Computed values

DFT (PBEsol) run on CaZrP₂, slab cut parallel to the (11-20) plane, about 9 Å thick (on the ordered crystal's own axes) finished: density of states within about 0.2 eV of the Fermi level = 0.263 states/eV per atom
optB88-vdW run on Y₂Pd₆B [P4/mmm], neutral palladium-site vacancy (VPd) (13-fold site), 36-atom cell, from the pure elements (remark: doubtful: it includes the strain energy of another functional's geometry) finished: formation energy = 1.83 eV
PET-OMat-S (machine-learned potential) run on Rh₄Pt [I4/m] finished: shear modulus (Hill average) = 132.8 GPa, Young's modulus (Hill average) = 337.6 GPa, elastic constant C11 = 403.3 GPa, elastic constant C12 = 157.2 GPa, elastic constant C13 = 176.2 GPa, elastic constant C33 = 383.3 GPa
HSE06 hybrid DFT run on Cd₅HgSeTe₅ [P3m1], neutral cadmium-site vacancy (VCd) (site 5 of 5), 36-atom cell, from the pure elements (remark: doubtful: it includes the strain energy of another functional's geometry) finished: formation energy = 3.59 eV
BEEF-vdW run on platinum(II) sulfide [P4₂/m], platinum-site rhenium (RePt) (site 2 of 3), 1 in 16 finished: net spin moment of the cell = 0.999 μB, largest spin moment on one atom = 0.736 μB
r2SCAN+rVV10 run on GeBi₂Te₄ [R-3m] finished: lattice constant a = 4.333 Å, lattice constant c = 41.97 Å; vs measured: a = 4.318, c = 41.259 Å (trigonal, XRD)
rigid-ion Morse (force field) run on pseudobrookite Sc₂TiO₅ (remark: without LO-TO splitting) finished: highest zone-center phonon frequency = 871 cm-1
HSE06 hybrid DFT run on Y₈CN₃ [R-3m], yttrium-site hafnium (HfY) (next to 3 N), 1 in 32 (remark: doubtful: it includes the strain energy of another functional's geometry) finished: substitution energy = 0.49 eV
SCAN+rVV10 run on ordered InGaS₁.₅Te₁.₅, sulfur-site phosphorus (PS) (site 1 of 3) in a sheet, 1 in 6 (remark: doubtful) finished: work function = 5.80 eV
BEEF-vdW run on TiCo3 [R-3m], (0001) surface, 18.4 Å film (remark: doubtful) finished: density of states within about 0.2 eV of the Fermi level = 1.195 states/eV per atom, spin polarisation near the Fermi level = -70.29 %, largest spin moment on one atom = 1.329 μB
DFT-LDA run on BaV₂CoO₈ [P-3], (10-10) face, 8.9 Å film (remark: doubtful: it includes the strain energy of another functional's geometry) finished: surface energy = 0.82 J/m2
TM run on ordered Ta₀.₅Nb₀.₅W₀.₅Mo₀.₅ [P4mm] finished: density of states within about 0.2 eV of the Fermi level = 0.678 states/eV per atom, mean Fermi velocity = 6.617 10⁵ m/s
TASK run on BeCdSe2 [Pna21] finished: mean electron effective mass = 0.23 m_e
DFT-LDA run on RhCu [I4₁/amd], (110) face, 11.7 Å film (remark: doubtful: it includes the strain energy of another functional's geometry) finished: surface energy = 2.77 J/m2
evGW0@PBEsol run on Ga2B3N5 [Cm] finished: calculated widest gap near the Fermi level = 4.136 eV, calculated gap between filled and empty levels = 4.136 eV
DD-r2SCANH run on La2Zr2O7 [Fd-3m], Zn substituting for Zr, 1 in 8 finished: calculated widest gap near the Fermi level = 4.307 eV, calculated gap between filled and empty levels = 1.014 eV, net spin moment of the cell = 2 μB, largest spin moment on one atom = 0.302 μB
PET-OMAD-S+D3(BJ) (machine-learned potential) run on ordered In₀.₆₂₅Al₀.₃₇₅As [Pm], neutral indium-site vacancy (VIn) (site 1 of 5), 32-atom cell, from the pure elements finished: formation energy = 2.89 eV
r2SCAN meta-GGA run on YFe2Ga2C [P4/mmm], neutral Ga-on-Fe antisite, 24-atom cell finished: mean outward shift of the defect site's first shell of neighbours = 0.098 Å, largest shift of a host atom = 0.099 Å
TM run on Ti₅Sn₃ [P6₃/mcm], titanium-site bismuth (BiTi) (8-fold site), 1 in 20 (remark: doubtful: it includes the strain energy of another functional's geometry) finished: substitution energy = 3.17 eV
r2SCAN+D3(BJ) run on Hf3TiSe4Te4 [P3m1], As substituting for Se (site 3 of 4), 1 in 12 finished: density of states within about 0.4 eV of the Fermi level = 0.267 states/eV per atom
DFT (PBEsol) run on SrBe₂PAs [I4mm], (100) face, 7.4 Å film (remark: doubtful: the cells may differ in a second way, such as a distortion that only some of them made, so their differences needn't come from the stated change) finished: electron affinity = 3.73 eV
r2SCAN meta-GGA run on MgPbS₂ [C2/m], (100) face, 22.5 Å film finished: calculated band gap = 1.59 eV
DFT (PBEsol) run on KCoCl₃ [P6₃/mmc], (10-10) face, 5.9 Å film finished: net magnetic moment = 0.60 μB/atom
PBEsol+D3 run on beta-calcium tetraborate, calcium-site antimony (SbCa), 1 in 4 (remark: doubtful: it includes the strain energy of another functional's geometry) finished: substitution energy = 7.79 eV
DFT (PBEsol) run on Sn₄BiAsP [P2₁/m] finished: formation energy = -0.02 eV/atom
HSE06 hybrid DFT run on Hf₃PtS₈, neutral platinum-on-hafnium antisite defect (PtHf) (site 1 of 2) in a sheet, 36-atom cell finished: height between the outermost atoms = 2.950 Å, mean outward shift of the defect site's first shell of neighbours = -0.140 Å, largest shift of a host atom = 0.241 Å
r2SCAN meta-GGA run on Mo₂CSi [P-6m2] finished: lattice constant a = 2.978 Å, lattice constant c = 6.500 Å
r2SCAN meta-GGA run on stannite CFTS, (100) face, 5.4 Å film (remark: not the ground state) finished: work function = 5.59 eV
DFT (PBEsol) run on Ti₂Co₃NiSiGe₃ [P1] finished: formation energy = -0.45 eV/atom
WC run on YPd₂Au₈ [C2/m], (100) face, 14.4 Å film finished: work function = 4.71 eV
DFT (PBEsol) run on δ-Pd₂Al₃, aluminum-site magnesium (MgAl) (6-fold site), 1 in 27 finished: density of states within about 0.4 eV of the Fermi level = 0.244 states/eV per atom
DFT (PBEsol) run on RuCoNi₂ [P-6m2], (11-20) face, 3.8 Å film finished: surface energy = 2.87 J/m2